First-principles data

We ran r2SCAN with hybrid band edges on a GaN channel with an a-TaO1.52N0.65 dielectric (remark: a learned potential made the glass) and found that its ΔEv (barrier for holes) is 0.114 eV.
When a crystalline Mo3ZrC4 gate on a-Al2O3, with 4.5 O/nm² at the interface is calculated with r2SCAN with HSE06 band edges (remark: a learned potential made the glass; doubtful), the ΦBp is 3.863 eV.
When a crystalline Ti3Zr gate on a-Al2O3, with 7 O/nm² at the interface is calculated with r2SCAN with HSE06 band edges (remark: a learned potential made the glass; doubtful), the ΦBp is 5.151 eV.
When a GaN channel with an a-Nb0.6Ga0.4O2.1 dielectric is calculated with r2SCAN with hybrid band edges (remark: a learned potential made the glass), the ΔEv (barrier for holes) is 1.55 eV.
We ran r2SCAN with hybrid band edges on a GaN channel with an a-Si0.6Al0.4O1.1N0.47 dielectric (remark: a learned potential made the glass) and found that its ΔEv (barrier for holes) is 0.347 eV.
When a crystalline Ta3ZrN4 gate on a-Al2O3, with 2 O/nm² at the interface is calculated with r2SCAN with HSE06 band edges (remark: a learned potential made the glass; doubtful), the ΦBp is 3.10 eV.
When Ta3Mo on amorphous Al2O3 is calculated with r2SCAN with HSE06 band edges (remark: a learned potential made the glass; doubtful), the ΦBp is 4.531 eV.
We ran r2SCAN with HSE06 band edges on a largely disordered NiTl gate on a-HfO2 (remark: a learned potential made the glass; doubtful) and found that its ΦBp is 3.787 eV.
We ran r2SCAN with HSE06 band edges on a W3Mn gate on a-Al2O3 (remark: a learned potential made the glass; doubtful) and found that its ΦBp is 4.327 eV.
We ran r2SCAN with HSE06 band edges on an InNi gate on a-ZrO2 (remark: a learned potential made the glass; doubtful) and found that its ΦBp is 3.812 eV.
We ran r2SCAN with HSE06 band edges on an Al3Mg gate on a-HfO2 (remark: a learned potential made the glass; doubtful) and found that its ΦBp is 4.479 eV.
We ran r2SCAN with HSE06 band edges on a crystalline Ti3WN4 gate on a-Al2O3 (remark: a learned potential made the glass; doubtful) and found that its ΦBp is 4.944 eV.